DFT results

K3HgCl3 (space group Pm-3m); DD-RSH-CAM with spin-orbit coupling; calculated excess of the least direct gap over the band gap by DD-RSH-CAM 0.02 eV
thorium nitride bromide (space group P4/nmm); HSE06; calculated least direct gap 3.86 eV